With ωB97M-V//ωB97X-D3(BJ), we obtain for the ionizing collision of an electron with a free ReO3 molecule producing ReO2 + O⁺ + 2e (remark: not checked against measurements) a 0 K thermochemical threshold energy of 20.16 eV.

Calculations on C interstitial at the 1/2⟨110⟩ edge dislocation in copper (space group Fm-3m, no. 225) (b = 1/2⟨110⟩, line direction ⟨112⟩, slip plane (111), defect spacing of 8.7 Å along the line) with RPBE on PBEsol geometries (remark: the same calculation in r2SCAN missed its lab check) yield a segregation energy to the dislocation, sign chosen so that positive means attraction of 0.31 eV.